Relaxed structures from a DFT study of V on Si's site at the C core of the basal 90° Shockley partial in SiC (P63mc)

They can include metastable forms and reference structures, such as a clean host or a free molecule. Learned potentials proposed many of the starting structures, and made any amorphous part.

The defect in the dipole's cell (C448Si447V, net moment 1 μB), relaxed in r2SCAN:
896
Lattice="19.5304 -20.1947 -1.4829 17.7455 20.1947 1.5496 0 0 12.3107" pbc="T T T"
C 7.019 -2.976 -0.094
Si 5.336 -2.252 -0.109
C 19.103 -17.97 -0.037
Si 20.9 -17.345 -0.037
C 20.983 -15.451 -0.012
C 15.689 -15.426 -0.016
Si 17.463 -14.802 -0.01
Si 22.776 -14.825 -0.004
C 17.5 -12.909 0.012
C 22.815 -12.92 0.023
Si 15.737 -12.278 0.013
Si 21.042 -12.286 0.021
Si 26.388 -12.312 0.048
C 10.429 -10.416 0.021
C 15.737 -10.399 0.032
C 21.052 -10.391 0.04
Si 13.964 -9.782 0.033
Si 19.273 -9.76 0.041
C 8.65 -7.95 0.001
Si 10.422 -7.355 0.034
C 31.813 -5.316 0.026
Si 6.94 -4.849 -0.04
Si 28.18 -4.575 0.036
C 33.736 -2.811 -0.01
C 28.169 -2.601 0.001
Si 31.968 -2.15 -0.025
C 26.399 -10.394 0.053
Si 24.619 -9.746 0.05
C 13.944 -7.905 0.052
C 19.251 -7.864 0.061
C 24.616 -7.829 0.066
C 29.973 -7.823 0.052
Si 15.698 -7.261 0.061
Si 21.023 -7.231 0.067
Si 26.399 -7.176 0.067
C 10.417 -5.505 0.058
C 15.647 -5.377 0.087
C 20.969 -5.339 0.089
C 26.384 -5.255 0.082
Si 12.143 -4.819 0.086
Si 17.394 -4.728 0.093
Si 22.738 -4.693 0.097
C 12.093 -2.933 0.144
C 17.282 -2.835 0.119
C 22.621 -2.799 0.127
Si 15.487 -2.219 0.131
Si 20.793 -2.187 0.121
Si 26.225 -2.075 0.133
C 20.575 -0.304 0.141
Si 18.769 0.323 0.132
Si 10.334 -2.388 0.182
C 15.254 -0.334 0.156
Si 13.426 0.28 0.202
Si 24.046 0.369 0.197
C 25.841 -0.22 0.302
C 9.892 -0.559 0.466
C 8.306 -0.551 1.102
C 29.621 -0.195 1.301
C 4.438 -2.875 1.441
Si 7.893 -2.387 1.437
Si 2.713 -2.213 1.446
C 2.928 -0.317 1.41
Si 4.754 0.295 1.366
Si 31.411 0.386 1.423
C 4.936 2.186 1.43
Si 6.776 2.773 1.442
Si 18.245 -17.333 1.504
C 23.656 -15.469 1.532
C 18.328 -15.442 1.525
Si 14.833 -14.778 1.526
Si 20.11 -14.812 1.531
C 14.857 -12.896 1.548
Si 13.091 -12.274 1.55
Si 7.769 -7.348 1.534
C 7.783 -5.491 1.515
C 30.999 -2.759 1.528
Si 34.669 -2.185 1.522
Si 29.209 -2.051 1.499
C 34.879 -0.292 1.486
Si 36.683 0.333 1.497
C 31.586 2.274 1.496
Si 33.36 2.881 1.509
Si 28.166 3.019 1.524
C 6.819 4.681 1.498
C 28.178 4.868 1.539
Si 29.948 5.449 1.537
Si 10.43 10.44 1.545
C 15.801 12.31 1.529
C 21.102 12.285 1.531
Si 17.585 12.932 1.526
Si 22.874 12.889 1.532
Si 12.242 12.975 1.528
C 17.645 14.825 1.503
C 22.912 14.766 1.506
Si 14.099 15.485 1.501
Si 19.436 15.452 1.497
C 19.555 17.35 1.465
Si 17.811 17.996 1.466
C 20.151 -12.913 1.555
C 25.488 -12.943 1.579
Si 18.383 -12.283 1.555
Si 23.712 -12.293 1.568
C 13.088 -10.408 1.567
C 18.389 -10.395 1.575
C 23.725 -10.388 1.585
Si 11.314 -9.808 1.563
Si 16.614 -9.766 1.576
Si 21.942 -9.754 1.584
Si 27.291 -9.745 1.596
C 11.304 -7.946 1.572
C 16.59 -7.877 1.596
C 21.928 -7.85 1.603
C 27.296 -7.817 1.603
Si 13.056 -7.3 1.591
Si 18.353 -7.243 1.603
Si 23.707 -7.209 1.608
Si 29.08 -7.169 1.59
C 13.023 -5.426 1.62
C 18.297 -5.356 1.627
C 23.666 -5.31 1.629
C 29.093 -5.235 1.577
Si 9.546 -4.912 1.598
Si 14.756 -4.753 1.631
Si 20.055 -4.714 1.633
Si 30.925 -4.659 1.562
Si 25.445 -4.645 1.632
C 21.248 2.229 1.648
C 26.43 2.389 1.638
Si 17.701 2.837 1.643
Si 22.986 2.876 1.646
C 12.237 4.675 1.608
C 17.615 4.726 1.613
C 22.921 4.761 1.611
Si 8.625 5.292 1.566
Si 14.021 5.333 1.606
Si 19.379 5.365 1.608
Si 24.663 5.431 1.595
C 8.636 7.223 1.558
C 13.992 7.241 1.58
C 19.339 7.258 1.583
C 24.643 7.301 1.576
C 29.954 7.319 1.557
Si 12.204 7.866 1.572
Si 17.559 7.88 1.579
Si 22.869 7.895 1.578
Si 28.18 7.92 1.561
C 12.207 9.78 1.552
C 17.551 9.771 1.557
C 22.857 9.767 1.56
Si 15.777 10.408 1.551
Si 21.09 10.398 1.554
Si 26.398 10.381 1.563
C 9.56 -3.081 1.675
C 14.659 -2.86 1.667
C 19.936 -2.821 1.658
C 25.351 -2.745 1.669
Si 12.877 -2.259 1.688
Si 18.129 -2.202 1.659
Si 23.487 -2.157 1.67
C 17.92 -0.316 1.673
C 23.218 -0.279 1.722
Si 16.106 0.309 1.686
Si 21.418 0.338 1.684
C 10.511 2.093 1.658
C 15.938 2.202 1.654
Si 12.305 2.773 1.653
C 12.578 -0.375 1.769
Si 10.706 0.196 1.903
Si 26.623 0.544 1.883
Si 7.49 0.21 2.748
Si 28.832 0.547 2.805
C 5.617 -0.358 2.874
C 19.103 -17.97 3.041
Si 20.9 -17.345 3.041
Si 6.935 -4.851 3.038
C 7.008 -2.978 2.983
Si 5.331 -2.252 2.968
C 32.237 -0.263 2.975
Si 2.07 0.322 2.957
Si 34.036 0.349 3.019
C 7.684 2.109 2.971
C 2.24 2.214 2.98
C 34.205 2.239 3.046
C 29.008 2.394 3.041
Si 4.054 2.828 2.976
Si 30.767 2.942 3.043
Si 5.929 5.336 3.037
C 14.976 14.841 3.043
C 20.29 14.808 3.041
Si 22.072 15.423 3.036
Si 16.779 15.465 3.038
C 16.895 17.363 3.011
C 20.983 -15.451 3.066
C 15.689 -15.426 3.061
Si 17.463 -14.802 3.068
Si 22.775 -14.826 3.074
C 17.5 -12.909 3.09
C 22.815 -12.92 3.101
Si 15.737 -12.278 3.091
Si 21.042 -12.286 3.099
Si 26.389 -12.312 3.125
C 10.429 -10.418 3.098
C 15.737 -10.398 3.11
C 21.052 -10.391 3.118
C 26.399 -10.395 3.131
Si 13.964 -9.781 3.109
Si 19.273 -9.76 3.119
Si 24.619 -9.746 3.128
C 8.649 -7.952 3.078
C 13.943 -7.903 3.127
C 19.251 -7.864 3.139
C 24.616 -7.83 3.144
C 29.973 -7.824 3.13
Si 10.422 -7.359 3.11
Si 15.698 -7.261 3.138
Si 21.023 -7.231 3.145
Si 26.399 -7.176 3.145
C 10.416 -5.51 3.132
C 31.813 -5.316 3.104
Si 28.18 -4.575 3.114
C 33.736 -2.811 3.068
C 28.169 -2.601 3.079
Si 31.968 -2.15 3.053
Si 9.543 2.697 3.146
C 9.527 4.63 3.123
C 25.545 4.831 3.135
C 30.812 4.815 3.07
Si 11.32 5.298 3.137
Si 16.71 5.354 3.147
Si 22.03 5.382 3.145
Si 27.3 5.465 3.089
C 11.31 7.222 3.113
C 16.671 7.252 3.121
C 21.996 7.268 3.121
C 27.295 7.325 3.098
Si 9.53 7.868 3.098
Si 14.885 7.873 3.116
Si 20.22 7.884 3.118
Si 25.52 7.912 3.111
C 9.537 9.791 3.085
C 14.882 9.773 3.094
C 20.208 9.768 3.097
C 25.512 9.773 3.103
Si 13.105 10.417 3.088
Si 18.439 10.404 3.091
Si 23.739 10.387 3.096
C 13.127 12.329 3.07
C 18.458 12.3 3.068
C 23.741 12.26 3.076
Si 14.92 12.945 3.065
Si 20.235 12.919 3.065
C 15.647 -5.377 3.164
C 20.969 -5.339 3.167
C 26.384 -5.255 3.159
Si 12.142 -4.82 3.161
Si 17.394 -4.728 3.17
Si 22.738 -4.693 3.174
C 12.088 -2.934 3.212
C 17.281 -2.836 3.196
C 22.621 -2.799 3.205
Si 10.325 -2.402 3.228
Si 15.487 -2.219 3.206
Si 20.794 -2.187 3.199
Si 26.225 -2.075 3.211
C 15.256 -0.334 3.234
C 20.575 -0.304 3.219
Si 18.769 0.323 3.21
C 13.246 2.172 3.205
C 18.605 2.215 3.186
C 23.866 2.26 3.192
Si 15.02 2.819 3.188
Si 20.356 2.851 3.182
Si 25.569 2.97 3.175
C 14.935 4.711 3.152
C 20.275 4.737 3.152
Si 13.429 0.28 3.281
Si 24.046 0.369 3.275
C 25.84 -0.22 3.379
C 9.898 -0.569 3.535
C 8.309 -0.557 4.178
C 29.621 -0.195 4.379
Si 4.756 0.295 4.44
C 4.431 -2.875 4.517
Si 7.889 -2.392 4.507
Si 2.71 -2.213 4.522
C 2.928 -0.317 4.486
Si 31.411 0.385 4.5
C 4.936 2.186 4.507
Si 6.776 2.77 4.518
C 19.553 17.349 4.541
Si 17.81 17.996 4.544
C 18.005 19.892 4.518
Si 18.245 -17.333 4.582
C 23.656 -15.47 4.609
C 18.328 -15.442 4.603
Si 14.833 -14.778 4.604
Si 20.11 -14.812 4.609
C 14.857 -12.896 4.626
C 20.151 -12.913 4.633
Si 13.092 -12.275 4.627
Si 18.383 -12.284 4.633
Si 23.712 -12.294 4.646
C 13.089 -10.409 4.643
Si 11.314 -9.811 4.64
C 11.305 -7.951 4.648
Si 7.768 -7.351 4.611
C 7.78 -5.495 4.592
Si 30.925 -4.659 4.64
C 30.999 -2.759 4.606
Si 34.67 -2.185 4.6
Si 29.209 -2.051 4.577
C 34.879 -0.292 4.563
Si 36.682 0.333 4.575
C 31.586 2.274 4.574
Si 33.36 2.881 4.587
Si 28.166 3.019 4.602
C 6.819 4.679 4.574
C 28.178 4.867 4.617
Si 8.626 5.289 4.643
Si 29.948 5.449 4.615
C 8.636 7.221 4.636
C 29.954 7.318 4.635
Si 12.204 7.865 4.65
Si 28.18 7.919 4.638
C 12.207 9.779 4.63
C 17.551 9.771 4.634
C 22.857 9.766 4.638
Si 10.43 10.44 4.623
Si 15.777 10.408 4.629
Si 21.089 10.397 4.632
Si 26.398 10.379 4.64
C 15.8 12.31 4.607
C 21.1 12.284 4.609
Si 17.585 12.932 4.603
Si 22.872 12.888 4.609
Si 12.242 12.975 4.606
C 17.645 14.824 4.58
C 22.909 14.764 4.584
Si 14.1 15.485 4.579
Si 19.435 15.452 4.574
C 25.488 -12.943 4.656
C 18.389 -10.395 4.653
C 23.725 -10.388 4.662
Si 16.614 -9.766 4.653
Si 21.942 -9.754 4.662
Si 27.292 -9.745 4.673
C 16.59 -7.877 4.674
C 21.928 -7.85 4.681
C 27.296 -7.817 4.68
Si 13.056 -7.301 4.667
Si 18.353 -7.244 4.681
Si 23.707 -7.209 4.686
Si 29.08 -7.169 4.668
C 13.022 -5.428 4.695
C 18.297 -5.356 4.704
C 23.666 -5.31 4.707
C 29.093 -5.235 4.655
Si 9.544 -4.92 4.669
Si 14.755 -4.754 4.707
Si 20.055 -4.714 4.711
Si 25.446 -4.645 4.71
C 9.556 -3.09 4.717
C 14.656 -2.861 4.74
C 19.936 -2.821 4.735
C 25.351 -2.745 4.747
Si 18.128 -2.202 4.736
Si 23.487 -2.157 4.748
C 10.51 2.087 4.733
C 15.938 2.202 4.732
C 21.248 2.229 4.726
C 26.43 2.389 4.716
Si 12.304 2.77 4.731
Si 17.7 2.837 4.721
Si 22.986 2.876 4.724
C 12.237 4.673 4.686
C 17.614 4.726 4.691
C 22.921 4.76 4.688
Si 14.02 5.332 4.684
Si 19.379 5.365 4.686
Si 24.663 5.43 4.673
C 13.992 7.24 4.658
C 19.339 7.258 4.661
C 24.643 7.3 4.653
Si 17.558 7.88 4.657
Si 22.869 7.894 4.656
Si 12.873 -2.262 4.759
C 12.578 -0.378 4.846
C 17.919 -0.316 4.751
C 23.218 -0.279 4.8
Si 16.106 0.309 4.764
Si 21.418 0.338 4.762
Si 10.707 0.189 4.975
Si 26.623 0.544 4.961
Si 7.489 0.208 5.825
Si 28.832 0.547 5.883
Si 5.325 -2.251 6.042
C 5.616 -0.358 5.95
Si 2.07 0.322 6.033
C 7.683 2.107 6.047
C 19.103 -17.97 6.118
Si 20.901 -17.345 6.119
C 20.983 -15.451 6.144
C 15.689 -15.426 6.139
Si 17.463 -14.802 6.145
Si 6.933 -4.854 6.114
C 6.998 -2.978 6.051
C 33.736 -2.811 6.145
Si 31.968 -2.15 6.131
C 32.237 -0.263 6.053
Si 34.036 0.349 6.097
C 2.24 2.214 6.058
C 34.205 2.239 6.123
C 29.008 2.394 6.119
Si 4.054 2.828 6.054
Si 30.767 2.942 6.12
C 30.812 4.815 6.148
Si 5.929 5.335 6.114
C 13.127 12.329 6.147
C 18.458 12.299 6.146
Si 14.92 12.945 6.142
Si 20.234 12.918 6.143
C 14.976 14.841 6.121
C 20.289 14.807 6.118
Si 22.069 15.423 6.113
Si 16.779 15.465 6.115
C 16.895 17.363 6.089
Si 22.776 -14.826 6.152
C 17.5 -12.909 6.168
C 22.815 -12.92 6.179
Si 15.737 -12.278 6.168
Si 21.042 -12.286 6.176
Si 26.389 -12.313 6.203
C 10.429 -10.418 6.176
C 15.737 -10.399 6.187
C 21.052 -10.391 6.196
C 26.399 -10.395 6.209
Si 13.964 -9.783 6.186
Si 19.273 -9.76 6.196
Si 24.619 -9.747 6.206
C 8.648 -7.956 6.156
C 13.943 -7.906 6.203
C 19.251 -7.864 6.217
C 24.616 -7.83 6.221
C 29.973 -7.824 6.208
Si 10.422 -7.366 6.185
Si 15.698 -7.261 6.215
Si 21.023 -7.231 6.223
Si 26.399 -7.176 6.223
C 10.416 -5.521 6.203
C 15.647 -5.378 6.24
C 20.969 -5.339 6.245
C 26.384 -5.255 6.237
C 31.813 -5.316 6.182
Si 12.139 -4.825 6.236
Si 17.394 -4.729 6.247
Si 28.18 -4.575 6.192
C 28.169 -2.601 6.156
Si 9.542 2.691 6.223
C 9.527 4.626 6.201
C 14.934 4.709 6.229
C 20.275 4.737 6.23
C 25.545 4.831 6.213
Si 11.319 5.297 6.215
Si 16.709 5.353 6.225
Si 22.03 5.381 6.223
Si 27.3 5.465 6.167
C 11.31 7.221 6.191
C 16.671 7.252 6.199
C 21.995 7.267 6.198
C 27.295 7.325 6.176
Si 9.531 7.867 6.175
Si 14.884 7.873 6.194
Si 20.22 7.883 6.196
Si 25.52 7.911 6.188
C 9.537 9.79 6.162
C 14.882 9.772 6.171
C 20.207 9.767 6.174
C 25.511 9.771 6.18
Si 13.105 10.417 6.165
Si 18.438 10.404 6.169
Si 23.738 10.385 6.174
C 23.74 12.258 6.153
Si 22.738 -4.693 6.252
C 12.085 -2.938 6.283
C 17.28 -2.836 6.272
C 22.621 -2.799 6.283
Si 10.318 -2.411 6.273
Si 15.485 -2.22 6.28
Si 20.793 -2.187 6.277
Si 26.225 -2.075 6.289
C 15.253 -0.335 6.312
C 20.575 -0.304 6.297
Si 18.769 0.322 6.288
C 13.244 2.168 6.283
C 18.605 2.215 6.264
C 23.866 2.26 6.269
Si 15.018 2.817 6.266
Si 20.356 2.851 6.26
Si 25.569 2.97 6.253
Si 13.424 0.276 6.359
Si 24.046 0.369 6.352
C 25.841 -0.22 6.457
C 9.894 -0.578 6.61
C 8.3 -0.557 7.258
C 29.621 -0.195 7.457
Si 4.753 0.294 7.516
C 4.438 -2.875 7.597
Si 7.882 -2.393 7.571
Si 2.713 -2.213 7.602
C 2.928 -0.318 7.563
C 34.88 -0.292 7.641
Si 31.411 0.385 7.578
C 4.937 2.185 7.584
Si 6.776 2.771 7.595
C 19.554 17.349 7.621
Si 17.81 17.996 7.622
C 18.005 19.891 7.596
Si 18.245 -17.333 7.66
C 23.656 -15.47 7.687
C 18.328 -15.442 7.681
Si 14.833 -14.778 7.682
Si 20.11 -14.812 7.686
C 14.857 -12.896 7.704
C 20.151 -12.913 7.71
C 25.488 -12.943 7.734
Si 13.092 -12.274 7.705
Si 18.383 -12.283 7.711
Si 23.712 -12.294 7.723
C 13.088 -10.408 7.721
C 18.389 -10.395 7.731
C 23.725 -10.388 7.74
Si 11.313 -9.809 7.719
Si 16.614 -9.766 7.731
Si 21.942 -9.754 7.739
C 11.302 -7.948 7.728
Si 7.763 -7.359 7.688
Si 13.056 -7.306 7.743
Si 29.08 -7.169 7.746
C 7.771 -5.508 7.668
C 29.093 -5.235 7.732
Si 9.533 -4.938 7.733
Si 30.925 -4.659 7.718
C 9.518 -3.134 7.71
C 30.999 -2.759 7.683
Si 34.67 -2.185 7.678
Si 29.209 -2.051 7.655
Si 36.683 0.333 7.653
C 31.586 2.274 7.651
Si 33.36 2.881 7.665
Si 28.166 3.019 7.679
C 6.819 4.679 7.651
C 28.178 4.867 7.695
Si 8.626 5.289 7.721
Si 29.948 5.449 7.692
C 8.636 7.221 7.713
C 13.991 7.239 7.736
C 19.339 7.258 7.739
C 24.643 7.3 7.731
C 29.954 7.318 7.713
Si 12.204 7.865 7.727
Si 17.558 7.88 7.734
Si 22.869 7.893 7.733
Si 28.18 7.919 7.716
C 12.207 9.779 7.707
C 17.551 9.771 7.712
C 22.856 9.765 7.715
Si 10.43 10.44 7.7
Si 15.777 10.408 7.706
Si 21.089 10.396 7.71
Si 26.397 10.377 7.717
C 15.8 12.31 7.685
C 21.099 12.283 7.686
Si 17.585 12.932 7.681
Si 22.871 12.886 7.686
Si 12.242 12.975 7.684
C 17.645 14.824 7.658
C 22.907 14.763 7.66
Si 14.1 15.485 7.657
Si 19.435 15.452 7.652
Si 27.291 -9.745 7.751
C 16.589 -7.877 7.751
C 21.928 -7.85 7.758
C 27.296 -7.817 7.758
Si 18.352 -7.243 7.759
Si 23.707 -7.209 7.764
C 13.023 -5.436 7.768
C 18.295 -5.356 7.782
C 23.665 -5.31 7.784
Si 14.754 -4.756 7.783
Si 20.054 -4.714 7.788
Si 25.445 -4.645 7.787
C 14.657 -2.862 7.814
C 19.934 -2.821 7.813
C 25.351 -2.746 7.825
Si 12.869 -2.268 7.836
Si 18.126 -2.202 7.814
Si 23.486 -2.157 7.826
C 17.919 -0.317 7.828
Si 16.105 0.308 7.842
Si 21.418 0.338 7.839
C 10.506 2.079 7.813
C 15.937 2.201 7.81
C 21.248 2.229 7.803
C 26.43 2.389 7.794
Si 12.301 2.765 7.809
Si 17.7 2.837 7.798
Si 22.986 2.876 7.802
C 12.235 4.67 7.764
C 17.614 4.726 7.769
C 22.92 4.76 7.766
Si 14.019 5.33 7.762
Si 19.379 5.365 7.764
Si 24.663 5.43 7.751
C 12.57 -0.385 7.93
C 23.218 -0.279 7.878
Si 26.623 0.544 8.039
Si 10.694 0.171 8.065
Si 7.474 0.215 8.906
C 5.61 -0.359 9.027
Si 28.832 0.547 8.96
C 7.021 -2.977 9.138
Si 5.335 -2.253 9.123
C 32.237 -0.263 9.131
Si 2.071 0.321 9.111
C 7.683 2.11 9.126
C 2.24 2.213 9.136
Si 4.055 2.827 9.131
C 19.103 -17.97 9.196
Si 20.901 -17.345 9.196
C 20.984 -15.451 9.221
C 15.689 -15.426 9.217
Si 17.463 -14.802 9.223
Si 22.776 -14.826 9.229
C 17.5 -12.909 9.245
Si 15.737 -12.278 9.246
C 8.648 -7.953 9.234
Si 6.939 -4.851 9.192
C 33.736 -2.811 9.223
C 28.169 -2.601 9.234
Si 31.968 -2.15 9.208
Si 34.036 0.349 9.175
C 34.205 2.239 9.201
C 29.008 2.394 9.196
Si 30.767 2.942 9.198
C 30.812 4.815 9.226
Si 5.929 5.335 9.191
Si 27.3 5.465 9.245
C 9.537 9.79 9.24
C 14.882 9.773 9.249
Si 13.105 10.417 9.243
Si 18.439 10.404 9.247
C 13.127 12.329 9.225
C 18.458 12.3 9.224
C 23.736 12.255 9.231
Si 14.92 12.945 9.22
Si 20.235 12.918 9.221
C 14.976 14.841 9.199
C 20.29 14.808 9.196
Si 22.071 15.422 9.191
Si 16.779 15.465 9.193
C 16.895 17.363 9.167
C 22.815 -12.92 9.256
Si 21.042 -12.286 9.254
Si 26.389 -12.312 9.281
C 10.429 -10.417 9.255
C 15.737 -10.398 9.265
C 21.052 -10.391 9.273
C 26.399 -10.395 9.286
Si 13.964 -9.782 9.265
Si 19.273 -9.76 9.274
Si 24.619 -9.746 9.283
C 13.942 -7.904 9.283
C 19.251 -7.864 9.294
C 24.616 -7.83 9.299
C 29.973 -7.824 9.285
Si 10.42 -7.357 9.266
Si 15.697 -7.26 9.293
Si 21.022 -7.231 9.3
Si 26.399 -7.176 9.3
C 10.411 -5.501 9.285
C 15.645 -5.376 9.319
C 20.968 -5.339 9.322
C 26.384 -5.255 9.315
C 31.813 -5.316 9.259
Si 12.154 -4.841 9.316
Si 17.392 -4.728 9.325
Si 22.738 -4.693 9.33
Si 28.179 -4.575 9.269
V 10.318 -2.391 9.331
C 18.605 2.215 9.341
C 23.866 2.26 9.347
Si 9.544 2.693 9.304
Si 15.018 2.817 9.343
Si 20.356 2.851 9.337
Si 25.569 2.97 9.331
C 9.527 4.628 9.278
C 14.935 4.71 9.307
C 20.275 4.737 9.307
C 25.545 4.831 9.291
Si 11.32 5.298 9.292
Si 16.709 5.353 9.302
Si 22.03 5.381 9.301
C 11.31 7.222 9.268
C 16.671 7.252 9.277
C 21.996 7.267 9.276
C 27.295 7.325 9.253
Si 9.531 7.867 9.252
Si 14.885 7.873 9.271
Si 20.22 7.883 9.274
Si 25.52 7.911 9.266
C 20.208 9.767 9.253
C 25.511 9.772 9.259
Si 23.736 10.383 9.252
C 12.156 -2.985 9.376
C 17.277 -2.836 9.351
C 22.62 -2.799 9.36
Si 15.48 -2.221 9.361
Si 20.793 -2.187 9.355
Si 26.225 -2.075 9.366
C 15.252 -0.335 9.389
C 20.575 -0.304 9.374
Si 13.424 0.276 9.438
Si 18.769 0.322 9.365
Si 24.046 0.369 9.43
C 13.243 2.169 9.361
C 25.841 -0.22 9.535
C 9.826 -0.512 9.736
C 8.274 -0.534 10.354
C 29.621 -0.195 10.534
C 2.928 -0.317 10.642
Si 4.755 0.294 10.597
Si 18.245 -17.333 10.737
C 7.787 -5.488 10.747
C 4.44 -2.874 10.675
Si 7.9 -2.374 10.664
Si 2.714 -2.213 10.679
Si 29.209 -2.051 10.732
C 34.88 -0.292 10.719
Si 36.683 0.333 10.73
Si 31.411 0.386 10.656
C 4.937 2.185 10.663
C 31.586 2.274 10.729
Si 6.776 2.772 10.674
Si 33.36 2.881 10.742
C 6.819 4.68 10.729
C 17.645 14.825 10.736
C 22.911 14.765 10.739
Si 14.1 15.485 10.734
Si 19.436 15.452 10.73
C 19.555 17.349 10.699
Si 17.811 17.995 10.7
C 18.006 19.891 10.673
C 23.656 -15.47 10.765
C 18.328 -15.442 10.758
Si 14.833 -14.778 10.759
Si 20.11 -14.812 10.764
C 14.857 -12.895 10.781
C 20.151 -12.913 10.788
C 25.488 -12.943 10.812
Si 13.091 -12.273 10.783
Si 18.383 -12.283 10.788
Si 23.712 -12.294 10.801
C 13.088 -10.407 10.8
C 18.389 -10.395 10.808
C 23.725 -10.388 10.818
Si 11.313 -9.808 10.796
Si 16.614 -9.766 10.809
Si 21.942 -9.754 10.817
Si 27.291 -9.745 10.829
C 11.302 -7.945 10.806
C 16.589 -7.876 10.829
C 21.928 -7.85 10.836
C 27.296 -7.817 10.835
Si 7.771 -7.347 10.766
Si 13.057 -7.305 10.827
Si 18.352 -7.243 10.836
Si 23.707 -7.209 10.841
Si 29.08 -7.169 10.823
C 29.093 -5.235 10.81
Si 9.55 -4.908 10.831
Si 30.925 -4.659 10.795
C 30.999 -2.759 10.761
Si 34.67 -2.185 10.755
Si 28.166 3.019 10.757
C 12.239 4.678 10.841
C 17.614 4.726 10.846
C 22.921 4.761 10.844
C 28.178 4.868 10.773
Si 8.626 5.29 10.798
Si 14.022 5.334 10.839
Si 19.379 5.365 10.841
Si 24.663 5.431 10.829
Si 29.948 5.449 10.77
C 8.636 7.222 10.79
C 13.993 7.242 10.813
C 19.339 7.258 10.816
C 24.643 7.3 10.809
C 29.954 7.319 10.79
Si 12.204 7.866 10.805
Si 17.559 7.88 10.812
Si 22.869 7.894 10.812
Si 28.18 7.92 10.794
C 12.207 9.779 10.785
C 17.551 9.771 10.79
C 22.856 9.766 10.794
Si 10.43 10.44 10.778
Si 15.777 10.408 10.784
Si 21.089 10.397 10.788
Si 26.398 10.379 10.796
C 15.801 12.31 10.762
C 21.101 12.284 10.765
Si 17.585 12.932 10.759
Si 22.873 12.888 10.764
Si 12.242 12.975 10.761
C 13.024 -5.436 10.858
C 18.296 -5.356 10.86
C 23.665 -5.31 10.862
Si 14.753 -4.754 10.865
Si 20.054 -4.714 10.866
Si 25.445 -4.645 10.865
C 14.659 -2.86 10.905
C 19.934 -2.821 10.89
C 25.351 -2.746 10.902
Si 12.871 -2.26 10.924
Si 18.126 -2.202 10.891
Si 23.486 -2.157 10.903
C 17.919 -0.317 10.905
Si 16.105 0.308 10.918
Si 21.418 0.338 10.917
C 10.515 2.105 10.898
C 15.937 2.201 10.887
C 21.248 2.229 10.881
C 26.43 2.389 10.871
Si 12.306 2.777 10.888
Si 17.7 2.837 10.876
Si 22.986 2.876 10.879
C 9.573 -3.077 10.957
C 12.568 -0.377 11
C 23.218 -0.279 10.955
Si 10.7 0.206 11.145
Si 26.623 0.544 11.116
Si 7.473 0.218 11.988
Si 28.832 0.547 12.038
C 5.611 -0.357 12.111
C 32.237 -0.263 12.208
Si 2.071 0.322 12.19
C 7.682 2.114 12.207
C 2.24 2.213 12.213
Si 4.054 2.828 12.21
C 16.896 17.363 12.244
Si 34.036 0.349 12.253
C 34.205 2.239 12.279
C 29.008 2.394 12.274
Si 30.767 2.942 12.276
C 30.812 4.815 12.304
Si 5.929 5.335 12.269
Si 27.3 5.465 12.323
C 11.31 7.223 12.346
C 27.295 7.325 12.331
Si 9.53 7.868 12.33
Si 14.885 7.874 12.349
Si 25.52 7.912 12.344
C 9.537 9.791 12.318
C 14.883 9.773 12.327
C 20.208 9.768 12.33
C 25.512 9.773 12.337
Si 13.105 10.418 12.321
Si 18.439 10.404 12.325
Si 23.739 10.387 12.329
C 13.127 12.33 12.303
C 18.459 12.3 12.301
C 23.742 12.262 12.309
Si 14.92 12.945 12.298
Si 20.235 12.919 12.299
C 14.976 14.841 12.276
C 20.291 14.808 12.274
Si 22.073 15.423 12.269
Si 16.779 15.465 12.271
C 13.246 2.172 12.438
C 18.605 2.215 12.419
C 23.866 2.26 12.425
Si 9.543 2.703 12.383
Si 15.02 2.819 12.421
Si 20.356 2.851 12.415
Si 25.569 2.97 12.408
C 9.526 4.634 12.357
C 14.936 4.711 12.385
C 20.275 4.737 12.385
C 25.545 4.831 12.368
Si 11.32 5.3 12.37
Si 16.71 5.354 12.38
Si 22.03 5.381 12.379
C 16.671 7.252 12.355
C 21.996 7.267 12.354
Si 20.22 7.884 12.352
C 18.006 19.892 13.751
